DFT results

compound & space group & system & method & remark & result \\
\hline
tetragonal Ag$_2$CuInS$_4$(100) & I$\bar{4}$, #82 & film thickness 8.4 Å & DFT-PBEsol & - & density of states within about 0.2 eV of the Fermi energy 0.367 states/eV per atom \\
YSi$_2$ & - & (110)-oriented film, thickness: approx. 8 Å & rev-vdW-DF2 & - & density of states within about 0.2 eV of the Fermi energy 0.437 states/eV per atom \\
tetragonal TaRh$_2$Zn(100) & I4/mmm, #139 & film thickness 4.1 Å & r2SCAN+SOC & - & density of states within about 0.2 eV of the Fermi energy 0.765 states/eV per atom \\
TaSn2 & I4/mcm & (101) surface, 10.8 Å film & MS-PBEl & - & density of states within about 0.2 eV of the Fermi energy 0.571 states/eV per atom \\
hexagonal TiNbAlN & P$\bar{6}$m2, #187 & - & GAM & - & density of states within about 0.2 eV of the Fermi energy 0.444 states/eV per atom \\
hexagonal ScPdSi & P$\bar{6}$m2, #187 & - & DFT-r2SCAN & - & density of states within about 0.2 eV of the Fermi energy 0.366 states/eV per atom \\
orthorhombic Ba$_3$Ga$_2$Ge$_2$ & Immm, #71 & - & DFT-HSE06 & - & density of states within about 0.2 eV of the Fermi energy 0.279 states/eV per atom \\
IrRh3 & Pm-3m & - & HSE12s & - & density of states within about 0.2 eV of the Fermi energy 0.893 states/eV per atom; Fermi velocity averaged over the Fermi surface 6.552 10⁵ m/s \\
TaNiAl2 & - & (110) film, about 8 Å thick (on the ordered crystal's own axes) & TASK & - & density of states within about 0.2 eV of the Fermi energy 0.404 states/eV per atom \\
triclinic FeN$_4$(110) & P$\bar{1}$, #2 & film thickness 5.3 Å & DFT-PBEsol & - & density of states within about 0.2 eV of the Fermi energy 0.415 states/eV per atom; max. atomic spin moment m$_s$ 0.000 μ_B; spin polarization P close to the Fermi level -53.94 % \\
trigonal Sr$_2$LaTe$_3$(11$\bar{2}$0) & P$\bar{3}$m1, #164 & film thickness 9.2 Å & DFT-HSE06 & - & density of states within about 0.2 eV of the Fermi energy 0.282 states/eV per atom \\
La2NBi & P4/nmm & - & DFT-PBEsol & - & density of states within about 0.2 eV of the Fermi energy 0.142 states/eV per atom \\
tetragonal MnFe$_3$Ni & I4mm, #107 & - & SOGGA & - & density of states within about 0.2 eV of the Fermi energy 1.580 states/eV per atom; spin polarization P close to the Fermi level -24.77 %; max. atomic spin moment m$_s$ 2.532 μ_B \\
tetragonal NbSiSe & P4/nmm, #129 & 2D slab, 2 layers thick & HSE06+D3(BJ) & - & density of states within about 0.2 eV of the Fermi energy 0.308 states/eV per atom \\
Zr2TaGe6 & C222 & (001) surface, 6.9 Å film & DFT-HSE06 & - & density of states within about 0.2 eV of the Fermi energy 0.537 states/eV per atom \\
orthorhombic CaMg$_2$Rh(010) & Pnma, #62 & film thickness 3.9 Å & DFT-r2SCAN & - & density of states within about 0.2 eV of the Fermi energy 0.453 states/eV per atom \\
trigonal ScHf$_2$N$_3$(10$\bar{1}$0) & P$\bar{3}$m1, #164 & film thickness 5.5 Å & DFT-HSE06 & - & density of states within about 0.2 eV of the Fermi energy 0.237 states/eV per atom \\
rhombohedral RuIr$_2$Co$_2$(10$\bar{1}$1) & R$\bar{3}$m, #166 & film thickness 9.1 Å & DFT-PBEsol & - & density of states within about 0.2 eV of the Fermi energy 1.522 states/eV per atom; spin polarization P close to the Fermi level -15.03 %; max. atomic spin moment m$_s$ 1.618 μ_B \\
FePtNi & - & (100)-oriented film, with a thickness of about 8 Å, orientation given in the ordered crystal's own axes & DFT-r2SCAN & - & density of states within about 0.2 eV of the Fermi energy 0.787 states/eV per atom; spin polarization P close to the Fermi level -62.08 %; max. atomic spin moment m$_s$ 3.267 μ_B \\
TiNbVIr & - & (110)-oriented film, about 13 Å thick, with platinum in place of the outermost iridium & SG4 & - & density of states within about 0.2 eV of the Fermi energy 0.866 states/eV per atom \\
orthorhombic PtAl$_3$(100) & Pnma, #62 & film thickness 6.8 Å & DFT-r2SCAN & - & density of states within about 0.2 eV of the Fermi energy 0.147 states/eV per atom \\
CaCuSb & P63/mmc & - & HSE03+SOC & - & density of states within about 0.2 eV of the Fermi energy 0.093 states/eV per atom \\
orthorhombic Ag$_2$Te$_3$(001) & Immm, #71 & film thickness 14.9 Å & DFT-PBEsol & - & density of states within about 0.2 eV of the Fermi energy 0.306 states/eV per atom \\
tetragonal IrPd$_2$Zn$_5$(100) & I4/mmm, #139 & film thickness 5.8 Å & DFT-HSE06 & doubtful & density of states within about 0.2 eV of the Fermi energy 0.277 states/eV per atom \\
HoRu2Si2 & I4/mmm & - & DFT-PBEsol & doubtful & density of states within about 0.2 eV of the Fermi energy 1.179 states/eV per atom; spin polarization P close to the Fermi level -55.02 % \\
HfNi2B2 & I4/mmm & (100) surface, 8.5 Å film & DFT-PBEsol & - & density of states within about 0.2 eV of the Fermi energy 0.806 states/eV per atom \\
tetragonal Sc$_3$Ir$_2$Sn(101) & P4/mmm, #123 & film thickness 9.0 Å & vdW-DF3-opt2 & - & density of states within about 0.2 eV of the Fermi energy 0.612 states/eV per atom \\
monoclinic Hf$_2$NiGeSi & C2/m, #12 & - & DFT-PBEsol & - & density of states within about 0.2 eV of the Fermi energy 0.526 states/eV per atom; arithmetic mean of the Voigt and Reuss shear moduli 85.21 GPa; Hill-averaged Young's modulus 218.8 GPa; Poisson's ratio (Voigt–Reuss–Hill average) 0.284; longitudinal sound velocity v$_l$ (polycrystalline) 5.077 km s⁻¹; aggregate shear-wave velocity V$_S$ 2.788 km s⁻¹ \\
tetragonal NiCu$_2$Al(100) & I$\bar{4}$m2, #119 & film thickness 5.4 Å & DFT (LDA) & doubtful & density of states within about 0.2 eV of the Fermi energy 0.484 states/eV per atom \\
Mg2Ga & P63/mmc & (0001) surface, 21.6 Å film & WC & - & density of states within about 0.2 eV of the Fermi energy 0.380 states/eV per atom \\
tetragonal BaPtGa$_3$(100) & I4mm, #107 & film thickness 11.2 Å & DFT-r2SCAN & - & density of states within about 0.2 eV of the Fermi energy 0.583 states/eV per atom \\
tetragonal CaAlSi & I4$_1$md, #109 & - & r2SCAN+D3(BJ) & - & density of states within about 0.2 eV of the Fermi energy 0.326 states/eV per atom \\